1. orthorhombic AlNbO₄ (aluminum niobate) [Cmmm], +2.4% biaxial strain in the (010) plane: GGA-PBE (remark: without LO-TO splitting) ω_max(Γ) 757 cm⁻¹